Simulation summary

At the DFT-PBEsol level, LaYAgAl [P4mm, #99] shows an elastic Debye temperature of 240.3 K. At the DFT-PBEsol level, WMo3P6As2 [Cm] shows an elastic Debye temperature of 556.6 K. At the DFT-PBEsol level, Rb<sub>2</sub>ZnAsH [P2<sub>1</sub>/m, #11] shows an elastic Debye temperature of 184.3 K. At the MACE-MPA-0 (machine-learned potential) level, Sr2CuAsO [P21/m] shows an elastic Debye temperature of 298.6 K.